MoAl2(010) surface [Cmcm, orthorhombic] (slab: large) was studied in r2SCAN, where its DFT-r2SCAN adsorption energy of atomic carbon equals 2.14 eV, its DFT-r2SCAN adsorption energy of atomic oxygen equals -0.65 eV and its r²SCAN adsorption energy difference ΔE_C* − ΔE_O* equals 2.79 eV.

Zr5Sn3C(10-10) surface [P63/mcm, hexagonal] was studied in r2SCAN, where its DFT-r2SCAN adsorption energy of atomic carbon equals 1.95 eV.

NbMn3Pd12(101) surface [P4/mmm, tetragonal] (slab: large) was studied in r2SCAN, where its DFT-r2SCAN adsorption energy of atomic carbon equals 3.222 eV, its ΔE_ads(CH3) at the r²SCAN level equals 0.79 eV and its ΔE(C*) − ΔE(CH3*) computed with r2SCAN equals 2.43 eV.

antifluorite Rh2As(100) surface (slab: large) was studied in r2SCAN, where its DFT-r2SCAN adsorption energy of atomic carbon equals 0.72 eV, its DFT-r2SCAN adsorption energy of atomic oxygen equals 0.54 eV and its r²SCAN adsorption energy difference ΔE_C* − ΔE_O* equals 0.178 eV.

Within r2SCAN, WSi(110) surface [P4/nmm, tetragonal] (slab: large) is found to have a DFT-r2SCAN adsorption energy of atomic carbon of 1.50 eV, a DFT-r2SCAN adsorption energy of atomic oxygen of -0.99 eV and a r²SCAN adsorption energy difference ΔE_C* − ΔE_O* of 2.487 eV.

Within r2SCAN, NbMo2 [Fmmm, orthorhombic] (remark: +1.36 eV and +0.70 eV on other faces) is found to have a DFT-r2SCAN adsorption energy of atomic carbon of 1.12 eV.

The (110) surface of Fe4Ni5Zn [Pmmm] (slab: large) was studied in r2SCAN, where its DFT-r2SCAN adsorption energy of atomic carbon equals 2.36 eV, its DFT-r2SCAN adsorption energy of atomic oxygen equals -0.76 eV and its r²SCAN adsorption energy difference ΔE_C* − ΔE_O* equals 3.12 eV.

Fe5Ge(0001) surface [P-3m1, trigonal] (slab: large) was studied in r2SCAN, where its DFT-r2SCAN adsorption energy of atomic carbon equals 1.87 eV, its DFT-r2SCAN adsorption energy of atomic oxygen equals -0.71 eV and its r²SCAN adsorption energy difference ΔE_C* − ΔE_O* equals 2.58 eV.